First-principles data

Within r2SCAN, TaNbO5 (Pm) is found to have a min. optical phonon freq. at Γ (imag. as negative) of -190.3 cm⁻¹.

Within PBEsol, RbYS2 (R-3m) (-2% biaxial strain in the (11-20) plane) is found to have a min. optical phonon freq. at Γ (imag. as negative) of 86.11 cm⁻¹.

Within MACE-MPA-0 (machine-learned potential), TaTi2CN2 (P3m1) is found to have an elastic stiffness coefficient c44 of 28.08 GPa and a polycrystalline Poisson's ratio ν (Hill average) of 0.355.

SnSi2CGe2 (Cm) (+1.12% [001]/[010] shear strain) was studied in LDA, where its electronic DOS in a window of about ±0.2 eV centered on the Fermi energy equals 0.159 states/eV per atom, its elastic strain energy equals 0.546 meV/atom and its shearing stress (τ) equals 0.853 GPa.

Within GFN1-xTB (tight binding), a sheet of Mo3S5Se is found to have a calculated E_gap of 1.26 eV.

Within PBE+D3(BJ), β-quartz SiO2 (remark: doubtful) is found to have an orientationally averaged effective hole mass (harmonic average) of 2.761 m_e.

Within PBE, AgIn2 (R-3m) is found to have a basal-plane ρλ of 7.873 10⁻¹⁶ Ω m² and a ρ × λ parallel to the c axis of 9.918 10⁻¹⁶ Ω m².

Within HSE06@PBE, GeSn2N4 (P2_1/m) is found to have a calculated E_gap of 2.00 eV.